Crystal; Space group; Case; Method; Remark; Result
bare W(110) slab; -; "Cl atom (bonded to 3 W of the surface; one of 2 alike) of reacted MoOCl4 (split into Cl2Mo (on W), O (on W) and 2 × Cl (on W)), coverage 0.88 per nm²"; r2SCAN on r2SCAN+rVV10 geometries; other products may be lower; "Bader charge of Cl (ground state) -0.62 e; Bader charge of Cl (with the core hole, counting its charge) -0.10 e; adsorbate's gain of Bader electrons with the core hole (which overstates the charge transfer) 0.57"
single F atom inserted into amorphous Mo₂C; -; mean over cells; r2SCAN on a learned potential's geometries; "a learned potential made the glass; too high, as those sites weren't relaxed in DFT"; median energy of its other sites above the most stable 2.10 eV
zincblende Si₀.₅Ge₀.₅; -; substitutional nickel impurity at the silicon site (Ni_Si), an ordered alloy, net spin 2 μB at charge 0 and 1 μB at charge -1; HSE; "the same atoms are lower as another defect; the spin is unsure"; "transition level above valence band (0/-1) 0.36 eV; transition level below conduction band (0/-1) 0.73 eV"
bare Mo(110); -; "Cl atom (in Cl3Hf; bonded to Hf, and to Mo of the surface; one of 2 alike) of the adsorbed product of the step HfCl4 → HfCl3* + Cl*, coverage 0.89 per nm²"; r2SCAN ΔSCF on r2SCAN+rVV10 geometries; "not checked against measurements; the product may have lower forms"; "core-level Cl 2p3/2 binding-energy shift (relative to Cl bonded to Hf in gaseous HfCl4, after adding the adsorbate-free surface's work function) -2.30 eV; initial-state part of the Cl 2p3/2 shift (relative to Cl bonded to Hf in gaseous HfCl4, after adding the adsorbate-free surface's work function) 0.32 eV; final-state (screening) part of the Cl 2p3/2 shift (relative to Cl bonded to Hf in gaseous HfCl4, after adding the adsorbate-free surface's work function) -2.62 eV"
surface reaction CH₃CH(CH₃)OH_ads → CH₃CH(CH₃)O_ads + H_ads on Rh(111) with 9.9 × 10¹⁴ cm⁻² of preadsorbed CO; -; 1.01 nm² cell; r2SCAN+rVV10//rev-vdW-DF2; "the same calculation in rev-vdW-DF2 missed its lab check on clean surfaces' barriers; the slab's lower magnetic state isn't used"; "activation barrier from the adsorbed reactant 1.45 eV; energy of the transition state relative to the gas-phase reactant 0.42 eV; energy of the transition state less that on the clean surface, both relative to the gas 0.61 eV"
missing O atom with N added, near the boundary of amorphous Al₂O₃ on amorphous InGaZnO₄; -; 2.0 Å into the amorphous Al2O3 from interface 1; HISS; "one site in one model; includes a wider rearrangement of the stack; the same calculation in HSE06 missed its lab check"; "transition level above valence band of amorphous InGaZnO4 (+3/+2) 2.02 eV; transition level above valence band of amorphous InGaZnO4 (+2/-1) 2.33 eV"
orthorhombic NiSi; No. 62; He trapped at a vacancy of Si; RPBE on rescaled r2SCAN geometries; not checked against measurements; "log10 of the vacancies per host atom needed to trap half of the He (100 °C) -32.0; log10 of the vacancies per host atom needed to trap half of the He (400 °C) -18.1; log10 of the vacancies per host atom needed to trap half of the He (800 °C) -11.7"
(111)-oriented TiN with O on every N site of the next growth layer and H attached to one of every three such O atoms; -; "surface Ti atom (bonded to 3 O, and to 2 F of the adsorbate; 1.0 Å above the adsorbate-free surface's top heavy atom) beside reacted SF6 (split into F4S (with no bond to the surface) and 2 × F (on Ti)), coverage 1.08 per nm²"; RPBE ΔSCF on r2SCAN+rVV10 geometries; "its lab check passed, but had no case like this; an idealized termination; other products may be lower"; core-level Ti 2p3/2 binding-energy shift (relative to the substrate's own line) 1.60 eV
the gas-phase dissociation Nb(OEt)⁺ → Nb⁺ + OEt; -; -; ωB97M-V//ωB97X-D3(BJ); "not checked against measurements; unsure, as CCSD(T) disagrees; an atom's spin-orbit lowering may be too small; a structure keeps a stray imaginary mode"; dissociation energy at 0 K 4.72 eV
self-trapped hole center in the peroxide configuration (q = +2) in amorphous In-Ga-Zn oxide (1:1:2 cation ratio); -; on atoms within a few Å of an O site at the top of the valence band, originally bonded to Zn at 1.95 Å, Zn at 2.02 Å, In at 2.12 Å, In at 2.35 Å; r²SCAN; "a learned potential made the glass; not checked against measurements, and a related check on crystals missed; one site in one model; the holes would rather be in the valence band"; "transition level below conduction band (+2/0) 1.72 eV; transition level above valence band (+2/0) -0.27 eV"
transition state 1 in the aqueous-phase Ga–O scission of the Ga₂O₃ model cluster Ga(OH)F(H₂O)-OGa(OH)₂(H₂O) by H₃PO₄; -; "3 further explicit waters, etchant at 1 mol/L, a path on which the metal first binds the new group; at this point: Ga-O forms and H transfer"; B3LYP-D4/C-PCM; -; "Ga-O distance (bond to the leaving group) 1.897 Å; magnitude of the imaginary frequency 74 cm-1; Ga-O distance (forming bond) 2.708 Å; angle between the forming bond and the bond to the leaving group 80 degrees"
the gas-phase dissociative electron attachment e⁻ + MoF2Cl3 → MoFCl3⁻ + F; -; -; r2SCAN-D4//ωB97X-D3(BJ); not checked against measurements; thermochemical threshold energy at 0 K 1.41 eV
C14 Mg₂Sr; -; r2SCAN structure; LAK; -; "ballistic conductance per area (across the (0001) plane) 0.316 ×10¹⁵ S/m²; ballistic conductance per area (across the (10-10) plane) 0.354 ×10¹⁵ S/m²; ballistic conductance per area (across the (11-20) plane) 0.370 ×10¹⁵ S/m²; ballistic conductance per area (across the (10-11) plane) 0.365 ×10¹⁵ S/m²"
corundum-type Ga₂O₃; -; substitutional tin impurity at the gallium site (Sn_Ga), charge +1, no free-carrier scattering, averaged over directions; HSE06 (partly with r2SCAN force constants) + T-matrix and Boltzmann transport; "the same calculation in r2SCAN missed its lab check on dopants that give free carriers; the defect's scattering is probably a little low"; threshold defect concentration (lowering the lattice thermal conductivity at 300 K by 10%) 3.4e+20 cm⁻³
a-InGaZnO (In:Ga:Zn = 2:2:1); -; O atom (bonded to 2 Ga and 1 Zn at 1.83 to 1.90 Å), defect-free, quenched sample 5; r²SCAN; "such values missed their lab check; a learned potential made the glass"; "quadrupole coupling C_Q of ¹⁷O 5.81 MHz; field-gradient asymmetry η 0.24"
a-InGaZnO (In:Ga:Zn = 4:2:3); -; Ga atom (bonded to 4 O at 1.82 to 1.90 Å), defect-free, quenched sample 6; LAK on r2SCAN geometries; "such values missed their lab check; a learned potential made the glass; the sign means little, as η is near 1"; quadrupole coupling C_Q of ⁷¹Ga -12.5 MHz